Formula; Symmetry; Case; Theory; Remark; Result
ordered Hf0.5Zr0.5O2; Pc; Al substitutional on Zr adjacent to a Ga substitutional on Hf (Al_Zr–Ga_Hf), polar orthorhombic phase, Hf and Zr in alternate (001) planes, charge -2, atom: Al with 6 O at 1.87 to 2.09 Å, part of the defect; PBEsol ΔSCF on r2SCAN geometries; such values missed their lab check, which had only other elements; core-level Al 2p binding-energy shift (relative to Al on Hf's site at charge -1) -0.22 eV
Al2O3/Al0.25Ga0.75N(0001) stack; -; "Al atom (bonded to 3 N at 1.87 to 1.89 Å and 1 S at 2.24 Å; bonded to the added S; 1.7 Å into the Al0.25Ga0.75N from the interface at the N face (000-1) of Al0.25Ga0.75N) at an N dangling bond (backed by two Ga and one Al) with S in place of the N (charge 0; 0.6 Å into the Al0.25Ga0.75N from the interface at the N face (000-1) of Al0.25Ga0.75N) in a stack"; PBEsol ΔSCF on HSE06 geometries; "atoms' shifts narrowly missed their lab check; one small model of the interface; the glass has partly ordered; the frozen core made Al's shifts 12% off in test molecules"; "core-level Al 2p binding-energy shift (relative to the mean line inside the Al0.25Ga0.75N without the defect) 0.18 eV; initial-state part of the Al 2p shift (relative to the mean line inside the Al0.25Ga0.75N without the defect) 0.20 eV; final-state (screening) part of the Al 2p shift (relative to the mean line inside the Al0.25Ga0.75N without the defect) -0.02 eV"
amorphous Al2O3 film on amorphous In3GaZn2O8; -; "Al atom (bonded to 5 O at 1.85 to 1.93 Å; 2.3 Å from the defect's centre; 0.7 Å into the amorphous Al2O3 from the interface) at an O vacancy (charge 0; 0.4 Å into the amorphous Al2O3 from the interface) in a stack"; r2SCAN ΔSCF on HSE06 geometries; "atoms' shifts narrowly missed their lab check; one small model of the interface; the frozen core made Al's shifts 12% off in test molecules"; core-level Al 2p binding-energy shift (relative to the mean line inside the amorphous Al2O3 without the defect) 0.49 eV
cubic Y2O3; Ia-3; Al on Y's site next to interstitial O, charge -2, on the Y site with 6 O at 2.25 to 2.33 Å, atom: Al with 4 O at 1.75 to 1.83 Å, part of the defect; PBEsol ΔSCF on r2SCAN geometries; such values missed their lab check, which had only other elements; core-level Al 2p binding-energy shift (relative to Al on Y's site at charge 0) -0.83 eV
Al2O3 on Si(001); -; "Al atom (bonded to 3 O at 1.79 to 1.81 Å and 1 Al at 2.46 Å; 1.6 Å from the defect's centre; 6.9 Å into the amorphous Al2O3 from the other interface) at an O vacancy (charge 0; 6.7 Å into the amorphous Al2O3 from the interface) in a stack"; HSE06 ΔSCF; "atoms' shifts narrowly missed their lab check; one small model of the interface; includes a wider rearrangement of the stack; the frozen core made Al's shifts 12% off in test molecules"; core-level Al 2p binding-energy shift (relative to the mean line inside the amorphous Al2O3 without the defect) -1.29 eV
monoclinic gallium oxide; -; Al substitutional on Ga adjacent to an Al substitutional on Ga (Al_Ga–Al_Ga), charge 0, on the Ga site with 6 O at 1.94 to 2.08 Å, atom: Al with 6 O at 1.88 to 2.01 Å, part of the defect; PBEsol ΔSCF on r2SCAN geometries; such values missed their lab check, which had only other elements; core-level Al 2p binding-energy shift (relative to Al on Ga's site at charge 0) 0.02 eV
α-alumina; R-3c; Ca substitutional on Al adjacent to a La substitutional on Al (Ca_Al–La_Al), charge -1, atom: Al with 6 O at 1.78 to 2.04 Å, 3.0 Å from the defect; PBEsol ΔSCF on r2SCAN geometries; such values missed their lab check, which had only other elements; core-level Al 2p binding-energy shift (relative to the perfect crystal) -0.61 eV
Al2O3/GaN(0001) stack; -; "Al atom (bonded to 4 O at 1.73 to 1.82 Å; 4.1 Å from the defect's centre; 4.6 Å into the amorphous Al2O3 from the interface at the Ga face (0001) of GaN) at interstitial H (charge -1; 3.3 Å into the amorphous Al2O3 from the interface at the Ga face (0001) of GaN) in a stack"; PBEsol ΔSCF on HSE06 geometries; "atoms' shifts narrowly missed their lab check; one small model of the interface; the glass has partly ordered; includes a wider rearrangement of the stack; the frozen core made Al's shifts 12% off in test molecules"; "core-level Al 2p binding-energy shift (relative to the mean line inside the amorphous Al2O3 without the defect) -0.16 eV; initial-state part of the Al 2p shift (relative to the mean line inside the amorphous Al2O3 without the defect) -0.23 eV; final-state (screening) part of the Al 2p shift (relative to the mean line inside the amorphous Al2O3 without the defect) 0.07 eV"
Ti3AlC(001)/monoclinic HfO2(001)/Ti3AlC(001); -; "Al atom (bonded to 1 O at 1.90 Å and 5 Ti at 2.76 to 3.14 Å; 2.7 Å from the defect's centre; in the electrode's outer plane) at a Ti vacancy (in the electrode's outer plane) in a stack"; LAK ΔSCF on r2SCAN geometries; "atoms' shifts narrowly missed their lab check; one small model of the interface; atoms move off their sites; the stack's own moments are left out; the frozen core made Al's shifts 12% off in test molecules"; core-level Al 2p binding-energy shift (relative to the same atom without the defect) 0.71 eV
amorphous Al2O3 on β-Ga2O3(-201); -; "Al atom (bonded to 4 O at 1.80 to 1.88 Å; 1.9 Å from the defect's centre; 4.1 Å into the amorphous Al2O3 from the interface) at an O vacancy (charge +1; spin moment 1 μB; 4.4 Å into the amorphous Al2O3 from the interface) in a stack"; HSE06 ΔSCF; "atoms' shifts narrowly missed their lab check; one small model of the interface; the glass has partly ordered; the mean of any spin-split line; the frozen core made Al's shifts 12% off in test molecules"; core-level Al 2p binding-energy shift (relative to the mean line inside the amorphous Al2O3 without the defect) 0.04 eV
hexagonal La2O3; P-3m1; Al on La's site next to Hf on La's site, charge -1, atom: Al with 4 O at 1.77 to 1.84 Å, 1 Hf at 3.14 Å and 2 La at 3.23 Å, part of the defect; r2SCAN ΔSCF; such values missed their lab check, which had only other elements; "core-level Al 2p binding-energy shift (relative to Al on La's site at charge 0) -0.22 eV; initial-state part of the Al 2p shift (relative to Al on La's site at charge 0) -0.10 eV; final-state (screening) part of the Al 2p shift (relative to Al on La's site at charge 0) -0.12 eV"
amorphous HfO2 film on amorphous Al2O3; -; "Al atom (bonded to 3 O at 1.78 to 1.83 Å and 1 Al at 2.66 Å; 1.5 Å from the defect's centre; 4.7 Å into the amorphous Al2O3 from the interface) at an O vacancy (charge 0; 5.1 Å into the amorphous Al2O3 from the interface) in a stack"; HSE06 ΔSCF; "atoms' shifts narrowly missed their lab check; one small model of the interface; the frozen core made Al's shifts 12% off in test molecules"; core-level Al 2p binding-energy shift (relative to the same atom without the defect) -0.93 eV
a-Al2O3 between two W(110) contacts (6.2 extra O/nm²); -; "Al atom (bonded to 6 O at 1.76 to 2.17 Å; bonded to the added O; 3.6 Å into the amorphous Al2O3 from the electrode's outer plane) at interstitial O (1.4 Å outside the electrode's outer plane) in a stack"; LAK ΔSCF on r2SCAN geometries; "atoms' shifts narrowly missed their lab check; one small model of the interface; the stack has a lower, rebuilt form; the shift's zero is unsure by a few tenths of an eV; the frozen core made Al's shifts 12% off in test molecules"; core-level Al 2p binding-energy shift (relative to the mean line 3 to 5.5 Å from the metal in the amorphous Al2O3 without the defect) -0.22 eV
amorphous Al2O3 on amorphous InGaZn4O7; -; "Al atom (bonded to 4 O at 1.70 to 1.80 Å; 2.7 Å from the defect's centre; 1.4 Å into the amorphous InGaZn4O7 from the interface) at an O vacancy with added N (charge +2; spin moment 1 μB; 0.6 Å into the amorphous InGaZn4O7 from the interface) in a stack"; PBEsol ΔSCF on HSE06 geometries; "atoms' shifts narrowly missed their lab check; one small model of the interface; the mean of any spin-split line; includes a wider rearrangement of the stack; the frozen core made Al's shifts 12% off in test molecules; includes this model's interface dipole"; core-level Al 2p binding-energy shift (relative to the mean line inside the amorphous Al2O3 without the defect) 0.24 eV